r2SCAN ΔSCF on r2SCAN+rVV10 geometries run on Mo(110), with half a layer of O in threefold hollows (2×1), surface Mo atom (bonded to 2 O and 10 Mo, and to N of the adsorbate; 1.0 Å below the adsorbate-free surface's top heavy atom) beside reacted HfCp(NMe2)3 (split into C9H17HfN2 (on Mo and O) and C2H6N (on Mo)), coverage 0.89 per nm² (remark: its lab check passed, but had no case like this; other products may be lower) finished: binding energy of the Mo 3d5/2 photoemission line (zero at the Fermi level, calibrated using one measured line) = 228.41 eV, Mo 3d5/2 relative binding energy (substrate line set to zero) = 0.52 eV, initial-state Mo 3d5/2 chemical shift referenced to the substrate signal = 0.61 eV, final-state component of the Mo 3d5/2 CLS (referenced to the substrate line) = -0.09 eV